{"formula": "Ag4Al7", "sg": "C2/m", "case": "(001) surface, 19.7 Å film", "xc": "DFT (r2SCAN)", "workfunction [eV]": 4.35}
{"formula": "Y3CuGeS7", "sg": "P63", "case": "As substituting for S (site 3 of 3), 1 in 14", "xc": "DFT (r2SCAN)", "computed largest eigenvalue gap in the neighborhood of the Fermi level [eV]": 1.297, "computed electronic gap between occupied and empty levels [eV]": 0.195, "experiment": "undoped Y3CuGeS7 (hexagonal, P63): band gap 2.12 eV (approximate)"}
{"formula": "AuSbTe", "sg": "C2/c", "case": "(110) facet, t_film = 12.6 Å", "xc": "HSE12", "electron affinity [eV]": 4.24}
{"formula": "NaLi2AcP2", "sg": "P-3m1", "case": "neutral Li-on-Na antisite, 54-atom cell", "xc": "hybrid DFT (HSE06)", "computed largest eigenvalue gap in the neighborhood of the Fermi level [eV]": 1.473, "computed electronic gap between occupied and empty levels [eV]": 1.473}
{"formula": "triiron aluminide", "sg": "I4/mmm", "case": "(100) facet, t_film = 10.0 Å", "xc": "GAM", "remark": "doubtful: it includes the strain energy of another functional's geometry", "surface energy γ [J/m^2]": 2.39}
{"formula": "nickel bismuth oxide NiBi2O6", "sg": "P4_2/mnm", "case": "(001) facet, t_film = 19.5 Å", "xc": "DFT (r2SCAN)", "remark": "doubtful", "largest on-site spin moment [μ_B]": 1.645}
{"formula": "strontium tin sulfide SrSnS2", "sg": "P2_1/m", "xc": "PBEsol+D3(BJ)", "remark": "doubtful: it includes the strain energy of another functional's geometry", "E_form [eV per atom]": -1.58}
{"formula": "Ti-Ag-In compound Ti4AgIn3", "sg": "I4/mmm", "xc": "r²SCAN+SOC", "DOS near E_F (about ±0.4 eV) [states/eV per atom]": 0.955}